Calculated properties

ordered PbTe₀.₅Se₀.₅ (space group P4/mmm, #123); r2SCAN+rVV10; DOS within ~0.2 eV of E_F 0.639 states/eV per atom
MgPt2Ni (space group P4/mmm), spins ferromagnetic; PBEsol; lattice parameter a 3.895 Å; lattice parameter c 3.661 Å; crystallographic density D_x 14.14 g cm⁻³; nearest-neighbor distance averaged over all atoms 2.673 Å